Simulation summary

Within r²SCAN, HfO2 in the tetragonal P42/nmc structure with Mg replacing 6.25% of the cations, charge-balanced by vacancies on 3.12% of the O sites (coherent with the (111) plane of the polar phase at 0% biaxial strain, in its own most stable orientation, one SQS supercell (Hf30Mg2O62)) (remark: the same calculation in r2SCAN+rVV10 missed its lab check; the tetragonal cell is distorted, and is tetragonal only on average) is found to have an energy relative to the polar Pca21 film of 21.7 meV per formula unit.

the P21/c monoclinic phase of HfO2 with Ba dopants at 6.25% of cation sites and charge-neutralizing O vacancies at 3.12% of sites (coherent with the (001) plane of the polar phase at 0% biaxial strain, in its own most stable orientation, one SQS supercell (Hf30Ba2O62)) was studied in HSE06 on r²SCAN+rVV10 geometries (remark: not checked against measurements), where its energy relative to the polar Pca21 film equals 2.6 meV per formula unit.